| compound | system | theory | remark | result |
|---|---|---|---|---|
| m-Hf0.5Zr0.5O2 (011) slab in vacuum (P21/c, 8 cation layers) | alternating Hf/Zr layers, 1 substitution(s) of 2 F for one O per 38 Å² cell on each side | r²SCAN+rVV10 | the same calculation in HSE06 missed its lab check; the k-mesh can miss a band edge | E_vac − E_VBM(bulk) on the side with the higher vacuum level 8.27 eV; E_vac − E_VBM(bulk) on the side with the lower vacuum level 8.23 eV |
| slab model of the orthorhombic Pca21 ZrO2 (110) surface (free-standing, 8 cation layers) | polar axis along c, under -3% biaxial strain, clean surfaces | one-shot HSE06 on r²SCAN+rVV10 orbitals and geometries | not checked against measurements; it may have no barrier to the lower form; only metastable; the k-mesh can miss a band edge | surface ionization potential on the side where the vacuum level lies higher 6.65 eV; ionisation potential referenced to the lower of the two faces' vacuum levels 5.79 eV; depth of the conduction band minimum below the higher of the two surface vacuum levels 2.13 eV; electron affinity E_ea of the termination with the lower vacuum energy 1.26 eV; calculated bandgap energy (counting any surface states) 4.53 eV |
| a free-standing (111) film of 5 cation layers cut from polar orthorhombic (Pca21) HfO2 | polar axis c, with 2 × (OH⁻ added on the positive face and H⁺ added on the negative face) per 45 Å² cell | r²SCAN+rVV10 | the same calculation in HSE06 missed its lab check; sensitive to the arrangement of H; the k-mesh can miss a band edge | ionisation potential from the bulk valence band maximum at the positively polarised face 5.62 eV; IE from the bulk valence band edge (P⁻ face) 5.56 eV |